Simulation summary

At the HLE17 level, CaSeO3 [P21/c] (+0.75% biaxial strain in the (010) plane) shows a theoretical energy band gap of 5.0 eV. At the PBEsol level, orthorhombic NbTaN$_{2}$ [#44] ((001) biaxial strain, ε = -2%) shows a theoretical direct gap E$_{g}$,dir of 0.850 eV. At the rev-vdW-DF2 level, MnS2 [Fmm2] (remark: doubtful: it relaxed to a cell whose proportions differ from the given one's by over 8%) shows a 589 nm reflectivity of 48.91 %, an index of refraction n for 589 nm light of 3.837, an extinction coefficient κ (λ = 589 nm) of 2.577, an index of refraction n for 193 nm light of 1.107 and an extinction coefficient κ (λ = 193 nm) of 1.559. As measured, MnS2 (hauerite, Pa-3) has a refractive index of 2.58 (at 910 nm). According to HSE06, orthorhombic BiSr$_{2}$PO$_{6}$ [#36] has a theoretical direct gap E$_{g}$,dir of 4.436 eV.